First-principles data

| compound | theory | remark | result | measured |
|---|---|---|---|---|
| Ho(10-10) [P63/mmc] on In2S3(001) [I41/amd] | r2SCAN+rVV10 with HSE06 band edges | this method failed a lab check: a barrier's change between two metals on one substrate; 4f levels left out | n-SBH 0.22 eV; p-SBH 1.71 eV | - |
| Ni(111) bonded to Ga2O3(0001) (corundum type) | r2SCAN+rVV10 with HSE06 band edges | - | n-SBH 2.01 eV | Ni on Ga2O3 (β): Schottky barrier for electrons 1.3 eV (Si-doped layer, ideality factor 1.07, J-V) |